Calculated properties

Formula	Symmetry	Theory	Mean atomic volume [A^3/atom]
C5MoSn4	P3m1	r2SCAN	15.5